Formula  Symmetry  Case  Functional  Remark  Result
SiC  F-43m, #216  sulfur on a silicon site at a coherent twin boundary (CTB) on (111), rotational twin, charge state 0  HSE06 on r2SCAN geometries  not checked against measurements; a lower structure may be missing  segregation energy at the site closest to the fault plane (negative = bound) 0.069 eV; segregation energy at the lowest-energy site near the fault (negative = bound) 0.002 eV
Ru  P63/mmc, #194  Ru-site Cr at the energy barrier top for 1/3[-12-10] shear on (10-10)  PBEsol on r2SCAN geometries  not checked against measurements; the reference site may not be converged; this method finds another magnetic state  segregation energy at the site closest to the fault plane (negative = bound) 0.105 eV; segregation energy at the lowest-energy site near the fault (negative = bound) -0.167 eV
InP  F-43m, #216  Bi substituting for P at the (110) antiphase boundary, laterally displaced from the ideal structure, net charge 0 e (e > 0)  PBEsol on r2SCAN geometries  not checked against measurements; the reference site may not be converged  segregation energy at the site closest to the fault plane (negative = bound) -0.186 eV
RuAl  Pm-3m, #221  Mo substituting for Al at the (110) antiphase boundary, 1/2[1-11] translation, with the structure then moved off ideal parallel to the fault plane  PBEsol on r2SCAN geometries  not checked against measurements  segregation energy at the site closest to the fault plane (negative = bound) 0.067 eV; segregation energy at the lowest-energy site near the fault (negative = bound) 0.024 eV
InAs  F-43m, #216  antimony on an indium site at a coherent twin boundary (CTB) on (111), rotational twin, charge state 0  r2SCAN  not checked against measurements  segregation energy at the site closest to the fault plane (negative = bound) -0.029 eV; segregation energy at the lowest-energy site near the fault (negative = bound) -0.063 eV; change in fault energy per 1% of sites, estimated for a dilute random solid solution -0.8 mJ/m²
Mg in place of one Si atom 1.5 Å below the Si-terminated IrSi(011) surface  -  axes b < a < c  r2SCAN+rVV10 on rescaled rev-vdW-DF2 geometries  the same calculation in rev-vdW-DF2 missed its lab check on pure metals; reference state: a whole plane shifted sideways, so it may depend on the slab's size  segregation energy E_seg with respect to the same type of site at a depth of 4.5 Å (negative if this site is favoured) 0.07 eV
TiSi2  Fddd, #70  Ga substituting for Si at the (001) stacking fault, displacement vector 1/4[110], lattice parameters b < a < c  PBEsol on r2SCAN geometries  not checked against measurements  segregation energy at the site closest to the fault plane (negative = bound) 0.001 eV; segregation energy at the lowest-energy site near the fault (negative = bound) -0.023 eV
W  Im-3m  Y on W's site at the top of the slip by 1/2[1-11] on (110)  PBEsol on r2SCAN geometries  not checked against measurements  segregation energy at the site closest to the fault plane (negative = bound) -0.708 eV
Rh  Fm-3m, #225  Ca_Rh at the ISF on the (111) plane  r2SCAN  not checked against measurements  segregation energy at the site closest to the fault plane (negative = bound) -0.256 eV
B substituting for one Si atom at a depth of 2.1 Å in Sc-terminated ScSi(010)  -  axes c < a < b  BEEF-vdW on rescaled rev-vdW-DF2 geometries  the same calculation in rev-vdW-DF2 missed its lab check on pure metals; run without spin, though it may be magnetic; reference state: run without spin, though it may be magnetic  segregation energy E_seg with respect to the same type of site at a depth of 5.4 Å (negative if this site is favoured) -0.02 eV
Ge  Fd-3m, #227  aluminum on a germanium site at a coherent twin boundary (CTB) on (111), net charge -1 e  r2SCAN (VASP)  not checked against measurements  segregation energy at the site closest to the fault plane (negative = bound) 0.006 eV; segregation energy at the lowest-energy site near the fault (negative = bound) -0.002 eV
single boron solute atom on a substitutional site 2.5 Å below the (110) surface of copper  -  -  rev-vdW-DF2  this method missed its lab check on pure metals; reference state: a whole plane shifted sideways, so it may depend on the slab's size  segregation energy E_seg with respect to the same type of site at a depth of 3.7 Å (negative if this site is favoured) -0.10 eV
NiAl  Pm-3m, #221  Al substituting for Ni at the (112) antiphase boundary, displacement vector 1/2[11-1]  RPBE on r2SCAN geometries  not checked against measurements  segregation energy at the site closest to the fault plane (negative = bound) -0.965 eV
Al  Fm-3m, #225  Al-site S at the energy barrier top for 1/6[11-2] shear on (111)  RPBE on r2SCAN geometries  not checked against measurements; a lower structure may be missing  segregation energy at the site closest to the fault plane (negative = bound) -0.241 eV
Si  P63/mmc  Te on Si's site at the I3 (T2) stacking fault on (0001), charge 0  PBEsol on rescaled r2SCAN geometries (VASP)  not checked against measurements  segregation energy at the site closest to the fault plane (negative = bound) 0.035 eV; segregation energy at the lowest-energy site near the fault (negative = bound) -0.038 eV
GaN  P63mc, #186  substitutional Ca on the Ga site at the (11-20) prismatic stacking fault, 1/2[1-101] shift, net charge -1 in units of the elementary charge  PBEsol on r2SCAN geometries  not checked against measurements  segregation energy at the site closest to the fault plane (negative = bound) -0.438 eV
one Nb atom filling a single Si vacancy 0.6 Å beneath the Co/Si-terminated (100) facet of CoSi  -  -  BEEF-vdW on rescaled rev-vdW-DF2 geometries  the same calculation in rev-vdW-DF2 missed its lab check on pure metals  segregation energy E_seg with respect to the same type of site at a depth of 4.4 Å (negative if this site is favoured) -0.54 eV
O occupying a single Si vacancy 3.1 Å below the δ-Ni2Si(100) surface with Ni termination  -  O relaxes to an off-site position, axes chosen so that b < a < c  r2SCAN+rVV10 on rescaled rev-vdW-DF2 geometries  the same calculation in rev-vdW-DF2 missed its lab check on pure metals  segregation energy E_seg with respect to the same type of site at a depth of 3.5 Å (negative if this site is favoured) -0.04 eV
GaAs  F-43m  Be on Ga's site at the antiphase boundary on (110), after sliding sideways from the ideal structure, charge -1  r2SCAN (VASP)  not checked against measurements  segregation energy at the site closest to the fault plane (negative = bound) 0.281 eV; segregation energy at the lowest-energy site near the fault (negative = bound) -0.004 eV
Ir  Fm-3m, #225  Te_Ir at the ISF on the (111) plane  PBEsol on r2SCAN geometries  not checked against measurements  segregation energy at the site closest to the fault plane (negative = bound) -0.309 eV
ZnO  P63mc, #186  substitutional I on the O site at the (11-20) prismatic stacking fault, 1/2[1-101] shift, net charge +1 in units of the elementary charge  HSE06 on r2SCAN geometries  not checked against measurements  segregation energy at the site closest to the fault plane (negative = bound) -0.645 eV
As substituting for one Ta atom at a depth of 3.3 Å in Si-terminated TaSi2(10-12)  -  -  BEEF-vdW on rescaled rev-vdW-DF2 geometries  the same calculation in rev-vdW-DF2 missed its lab check on pure metals; metastable, as a structure with a displaced host atom lies lower; reference state: metastable, as a structure with a displaced host atom lies lower  segregation energy E_seg with respect to the same type of site at a depth of 4.2 Å (negative if this site is favoured) -0.31 eV
IrAl  Pm-3m, #221  Ir-site vacancy at the (110)-plane antiphase boundary, 1/2[1-11] translation, with the structure then moved off ideal parallel to the fault plane  r2SCAN  not checked against measurements; the reference site may not be converged  segregation energy at the site closest to the fault plane (negative = bound) 0.525 eV
AlN  P63mc, #186  Zr substituting for Al at the I1 intrinsic stacking fault on (0001), net charge +1 e  HSE06 on r2SCAN geometries  not checked against measurements  dopant segregation energy at the site closest to the fault plane, taken from the side of the polar fault with the lower dopant energy, negative values meaning segregation is favored 0.020 eV; minimum segregation energy over sites near the planar fault, for the side of the polar fault on which the defect has the lower energy, negative if bound to the fault 0.011 eV
ZnTe  F-43m, #216  Ga_Zn at the ISF on the (111) plane, net charge +1 e  PBEsol on r2SCAN geometries  not checked against measurements  dopant segregation energy at the site closest to the fault plane, taken from the side of the polar fault with the lower dopant energy, negative values meaning segregation is favored 0.005 eV; minimum segregation energy over sites near the planar fault, for the side of the polar fault on which the defect has the lower energy, negative if bound to the fault 0.000 eV
Mo  Im-3m, #229  calcium on a molybdenum site at a coherent twin boundary (CTB) on (112)  PBEsol on r2SCAN geometries  not checked against measurements  segregation energy at the site closest to the fault plane (negative = bound) -0.075 eV; segregation energy at the lowest-energy site near the fault (negative = bound) -0.130 eV
Ti in place of one N atom 0.8 Å below the N-terminated ε-TaN(10-11) surface  -  titanium relaxes away from the ideal site  BEEF-vdW on rescaled rev-vdW-DF2 geometries  the same calculation in rev-vdW-DF2 missed its lab check on pure metals; reference state: metastable, as a structure with a displaced host atom lies over 1 eV lower  segregation energy E_seg with respect to the same type of site at a depth of 4.8 Å (negative if this site is favoured) -6.35 eV
Ta  Im-3m, #229  bismuth on a tantalum site at a coherent twin boundary (CTB) on (112), laterally displaced from the ideal structure  r2SCAN  not checked against measurements; the reference site may not be converged  segregation energy at the site closest to the fault plane (negative = bound) -0.047 eV
InN  P63mc, #186  O substituting for N at the I1 intrinsic stacking fault on (0001), net charge +1 e  r2SCAN  not checked against measurements  dopant segregation energy at the site closest to the fault plane, taken from the side of the polar fault with the lower dopant energy, negative values meaning segregation is favored 0.086 eV; minimum segregation energy over sites near the planar fault, for the side of the polar fault on which the defect has the lower energy, negative if bound to the fault 0.000 eV
BN  F-43m, #216  manganese on a boron site at a coherent twin boundary (CTB) on (111), rotational twin, charge state -1  HSE06 on r2SCAN geometries  not checked against measurements  dopant segregation energy at the site closest to the fault plane, taken from the side of the polar fault with the lower dopant energy, negative values meaning segregation is favored -0.123 eV; minimum segregation energy over sites near the planar fault, for the side of the polar fault on which the defect has the lower energy, negative if bound to the fault -0.195 eV
Nb  Im-3m, #229  lead on a niobium site at a coherent twin boundary (CTB) on (112), laterally displaced from the ideal structure  RPBE on r2SCAN geometries  not checked against measurements; the reference site may not be converged  segregation energy at the site closest to the fault plane (negative = bound) -0.034 eV
Au  Fm-3m, #225  Au-site Pb at the energy barrier top for 1/6[11-2] shear on (111)  r2SCAN  not checked against measurements  segregation energy at the site closest to the fault plane (negative = bound) -0.139 eV; change in fault energy per 1% of sites, estimated for a dilute random solid solution -2.8 mJ/m²